formula  system  theory  remark  electron affinity at the fixed neutral geometry [eV]  EA (adiabatic) [eV]
gaseous VCl3(NHtBu)  name: (tert-butylamido)trichlorovanadium  B2GP-PLYP-D3(BJ)//ωB97X-D3(BJ)  not checked against measurements; spin-contaminated  2.93  3.48